At the r2SCAN0 level, Ca$_2$CuO$_3$ (dicalcium cuprate) (Immm, No. 71) shows a compression modulus of 131 GPa.